Computed values

crystal & symmetry & case & functional & result & measured \\
\hline
Fe$_{11}$Ni$_{9}$Si$_{12}$ & Amm2, no. 38 & - & r²SCAN & largest local moment 2.39 μB; magnetic polarization J 0.00 T; abs(P(E$_{F}$)) 0.00 %; ferromagnetic stabilization energy relative to the lowest competing magnetic order -24 meV per magnetic atom & - \\
TaPd$_{2}$Se$_{4}$ & Pnma, no. 62 & - & r2SCAN+rVV10 & theoretical density 7.89 g/cm^3; ΔE vs. competing phases 33 meV/atom; cohesive energy (E$_{coh}$) 4.63 eV atom⁻¹; N(E$_{F}$) 0.08 per eV per atom & - \\
BeGeW$_{2}$Te$_{6}$ & P312, no. 149 & - & r2SCAN+rVV10 & theoretical density 7.50 g/cm^3; ΔE vs. competing phases 51 meV/atom; cohesive energy (E$_{coh}$) 4.10 eV atom⁻¹ & - \\
Tl4SnS4 & P2/m & - & r2SCAN+rVV10 & net magnetization 0.00 μB per atom & - \\
Cr2InSi & P-1 & - & r²SCAN & average volume per atom 16.2 Å³/atom & - \\
PtSb$_{2}$S$_{4}$ & P$\bar{1}$, no. 2 & - & r2SCAN+rVV10 & theoretical density 5.59 g/cm^3; ΔE vs. competing phases 75 meV/atom; cohesive energy (E$_{coh}$) 3.74 eV atom⁻¹ & - \\
Ba2TeF2 & I4/mmm & - & r2SCAN+rVV10 & rigidity modulus 23 GPa; tensile modulus 58 GPa & - \\
(110)-oriented Mo$_{3}$Mn surface & Fm$\bar{3}$m, no. 225 & - & r²SCAN & surface energy 2.62 J m⁻² & - \\
Y$_{2}$NiSiO$_{6}$ & P2$_{1}$/c, no. 14 & - & r2SCAN+U & average volume per atom 12.3 Å³/atom & - \\
SrBi$_{2}$NiSe$_{5}$ & P2$_{1}$/c, no. 14 & - & r²SCAN & net magnetization 0.00 μB per atom & - \\
Ge2TeS6 & C2/c & - & r2SCAN+rVV10 & average volume per atom 23.1 Å³/atom & - \\
(111)-oriented CsMoO$_{3}$F surface & P$\bar{4}$2$_{1}$m, no. 113 & - & r2SCAN+rVV10 & surface energy 0.52 J m⁻² & - \\
Au2IrO3 & C2/m & - & r²SCAN & net magnetization 0.00 μB per atom & - \\
GeTeS & P2$_{1}$/c, no. 14 & - & r2SCAN+rVV10 & formation energy -0.22 eV atom⁻¹ & - \\
thiospinel CuV$_{2}$S$_{4}$ & - & double counting: fixed, bands: r2scan, kelvin: 600 & r2SCAN+DMFT at 600 K with a fixed double counting, paramagnetic & band gap of the paramagnetic state from DMFT 0.0 eV; largest screened local moment along one axis from paramagnetic DMFT 1.12 μB; highest DMFT-calculated instantaneous local moment along the quantization axis 2.04 μB & CuV2S4 (spinel, Fd-3m): band gap 0 eV (a metal, no gap) \\
MnFeSnSe3 & P-1 & - & r2SCAN+rVV10 & net magnetization 0.00 μB per atom & - \\